Simulation summary

With r²SCAN+U, we obtain for triclinic CuNb2O6 (P-1, no. 2) a mean Bader atomic volume of copper of 10.6 Å3, a mean Bader atomic volume of niobium of 9.5 Å3 and a mean Bader atomic volume of oxygen of 13.7 Å3.

Calculations on monoclinic MgCoMnO4 (P2/m, no. 10) with r²SCAN+U yield a mean Bader atomic volume of magnesium of 4.6 Å3, a mean Bader atomic volume of cobalt of 9.3 Å3, a mean Bader atomic volume of manganese of 6.6 Å3 and a mean Bader atomic volume of oxygen of 13.2 Å3.

Calculations on tetragonal CeIr2Sn2 (P4/nmm, no. 129) with r2SCAN meta-GGA yield a mean Bader atomic volume of cerium of 21.4 Å3, a mean Bader atomic volume of iridium of 24.8 Å3 and a mean Bader atomic volume of tin of 18.6 Å3.

Calculations on rhombohedral Tl2PbTe2 (R-3m, no. 166) with r²SCAN+rVV10 yield a mean Bader atomic volume of thallium of 31.1 Å3, a mean Bader atomic volume of lead of 27.8 Å3 and a mean Bader atomic volume of tellurium of 40.9 Å3.

Calculations on Sr2IrPd3As4 (P-4m2) with r2SCAN meta-GGA yield a mean Bader atomic volume of strontium of 17.9 Å3, a mean Bader atomic volume of iridium of 22.7 Å3, a mean Bader atomic volume of palladium of 19.6 Å3 and a mean Bader atomic volume of arsenic of 20.0 Å3.

Calculations on AuCu3-type UIr3 with r2SCAN meta-GGA yield a mean Bader atomic volume of uranium of 15.5 Å3 and a mean Bader atomic volume of iridium of 16.6 Å3.

With r2SCAN meta-GGA, we obtain for tetragonal Ca2La2Ru (P4/mmm, no. 123) a mean Bader atomic volume of calcium of 28.3 Å3, a mean Bader atomic volume of lanthanum of 38.5 Å3 and a mean Bader atomic volume of ruthenium of 44.7 Å3.

Calculations on Ba2Mn3As2O2 (I4/mmm) with r2SCAN meta-GGA yield a mean Bader atomic volume of barium of 24.1 Å3, a mean Bader atomic volume of manganese of 13.6 Å3, a mean Bader atomic volume of arsenic of 30.2 Å3 and a mean Bader atomic volume of oxygen of 13.9 Å3.

With r2SCAN meta-GGA, we obtain for full-Heusler Ni2HfSn (Fm-3m, no. 225) a mean Bader atomic volume of nickel of 14.2 Å3, a mean Bader atomic volume of hafnium of 13.3 Å3 and a mean Bader atomic volume of tin of 18.6 Å3.

With r²SCAN+rVV10, we obtain for monoclinic NaTl2In3I6 (C2/m, no. 12) a mean Bader atomic volume of sodium of 10.4 Å3, a mean Bader atomic volume of thallium of 32.0 Å3, a mean Bader atomic volume of indium of 30.4 Å3 and a mean Bader atomic volume of iodine of 48.4 Å3.

With r2SCAN meta-GGA, we obtain for K4LiCu3F12 (Im-3m) a mean Bader atomic volume of potassium of 17.1 Å3, a mean Bader atomic volume of lithium of 3.2 Å3, a mean Bader atomic volume of copper of 7.8 Å3 and a mean Bader atomic volume of fluorine of 13.3 Å3.

Calculations on tetragonal Mn2AsO6 (P4_2/mnm, no. 136) with r²SCAN+U yield a mean Bader atomic volume of manganese of 7.1 Å3, a mean Bader atomic volume of arsenic of 6.1 Å3 and a mean Bader atomic volume of oxygen of 11.1 Å3.

With r2SCAN meta-GGA, we obtain for orthorhombic CaReO3 (Imm2, no. 44) a mean Bader atomic volume of calcium of 12.5 Å3, a mean Bader atomic volume of rhenium of 16.0 Å3 and a mean Bader atomic volume of oxygen of 16.7 Å3.

Calculations on tetragonal La2AgSn (P4/mmm, no. 123) with r2SCAN meta-GGA yield a mean Bader atomic volume of lanthanum of 25.4 Å3, a mean Bader atomic volume of silver of 30.5 Å3 and a mean Bader atomic volume of tin of 37.3 Å3.

Calculations on cubic MgWRu2 (Fm-3m, no. 225) with r2SCAN meta-GGA yield a mean Bader atomic volume of magnesium of 4.7 Å3, a mean Bader atomic volume of tungsten of 15.4 Å3 and a mean Bader atomic volume of ruthenium of 18.9 Å3.

With r2SCAN meta-GGA, we obtain for orthorhombic FeIr5 (Amm2, no. 38) a mean Bader atomic volume of iron of 9.4 Å3 and a mean Bader atomic volume of iridium of 14.8 Å3.

Calculations on tetragonal Ca4Bi2Te (I-42d, no. 122) with r²SCAN+rVV10 yield a mean Bader atomic volume of calcium of 15.7 Å3, a mean Bader atomic volume of bismuth of 52.9 Å3 and a mean Bader atomic volume of tellurium of 49.3 Å3.

With r2SCAN meta-GGA, we obtain for orthorhombic SrYMg6 (Amm2, no. 38) a mean Bader atomic volume of strontium of 22.1 Å3, a mean Bader atomic volume of yttrium of 24.2 Å3 and a mean Bader atomic volume of magnesium of 28.5 Å3.

Calculations on Y2Au3Si (Pmm2) with r2SCAN meta-GGA yield a mean Bader atomic volume of yttrium of 15.0 Å3, a mean Bader atomic volume of gold of 25.5 Å3 and a mean Bader atomic volume of silicon of 18.9 Å3.

With r2SCAN meta-GGA, we obtain for orthorhombic Sr5CaMg6 (Immm, no. 71) a mean Bader atomic volume of strontium of 25.5 Å3, a mean Bader atomic volume of calcium of 19.3 Å3 and a mean Bader atomic volume of magnesium of 47.5 Å3.

Calculations on orthorhombic ordered Ba0.5Sr0.25Ca0.25 (Cmmm, no. 65) with r2SCAN meta-GGA yield a mean Bader atomic volume of barium of 52.2 Å3, a mean Bader atomic volume of strontium of 63.5 Å3 and a mean Bader atomic volume of calcium of 61.2 Å3.

Calculations on monoclinic C11H16N2O4S (P2_1, no. 4) with r²SCAN+rVV10 yield a mean Bader atomic volume of carbon of 8.0 Å3, a mean Bader atomic volume of hydrogen of 5.8 Å3, a mean Bader atomic volume of oxygen of 17.4 Å3, a mean Bader atomic volume of nitrogen of 14.9 Å3 and a mean Bader atomic volume of sulfur of 27.4 Å3.

With r2SCAN meta-GGA, we obtain for orthorhombic Mg6PdPt5 (Cmmm, no. 65) a mean Bader atomic volume of magnesium of 5.2 Å3, a mean Bader atomic volume of palladium of 23.0 Å3 and a mean Bader atomic volume of platinum of 26.4 Å3.

With r2SCAN meta-GGA, we obtain for CaIrPdSi2 (I-4m2) a mean Bader atomic volume of calcium of 12.7 Å3, a mean Bader atomic volume of iridium of 23.6 Å3, a mean Bader atomic volume of palladium of 18.9 Å3 and a mean Bader atomic volume of silicon of 14.7 Å3.